First-principles data

harmonic transition-state theory on r²SCAN+rVV10//rev-vdW-DF2 predicts that the formation of HCO* and OH* from HCOOH* on molybdenum (110) precovered with PF3 at an areal density of 3.6 × 10¹⁴ cm⁻² (slab area 1.12 × 10⁻¹⁴ cm² per cell) (remark: the same calculation in rev-vdW-DF2 missed its lab check on clean surfaces' barriers; any barrier to entering the layer is left out) has a log10 of the unblocked reaction probability per gas-surface encounter at 300 °C (no blocking by the layer) of 0.0.